{"compound": "the gas-phase protolysis Ru(C2H5)Cp(CO)2 + H2O2 → Ru(OOH)Cp(CO)2 + C2H6", "method": "ωB97X-D3(BJ)", "d(Ru–O) of the new bond in the first product [Å]": 2.02, "BO_Mayer(Ru–O) of the new bond in product 1": 0.81, "q_Hirshfeld(Ru) in product 1 [e]": 0.37, "newly formed H–C bond distance in product 2 [Å]": 1.10, "H-C Mayer BO (bond formed, product 2)": 0.98}